Simulation summary

Calculations on a (041) slab of titanium digermanide (TiGe₂) (space group Cmcm, no. 63) with r²SCAN yield a work function of 4.69 eV.
Calculations on CdSiAsP (space group I2₁2₁2₁, no. 24) with G₀W₀@r²SCAN, before the exciton yield a calculated band gap by G0W0, before the exciton of 1.95 eV.
With the study of doping limits (r²SCAN, against HSE06's band edges), we obtain for GaSnO₃ (space group P-31m, no. 162) a n-type doping limit below the conduction-band bottom of 0.13 eV and a p-type doping limit above the valence-band top of 2.35 eV.
Calculations on a (100) slab of Ba₆Ga₇O₁₆ (space group I-43d, no. 220) with r²SCAN (remark: on the BaO2 side of (100), C next to Ba, H to Ba and O) yield a barrier to splitting adsorbed CH4 in r2SCAN of 0.92 eV, a barrier to splitting gaseous CH4 in r2SCAN of 0.698 eV and a transition-state energy for splitting CH4 in r2SCAN of 0.70 eV.